First-principles data

Formula; Space group; System; Method; Volume [Å³ per atom]
In2TeSe; P3m1; P3m1 ordered phase, 0% dissimilar pairs; HSE06+D3; 33.1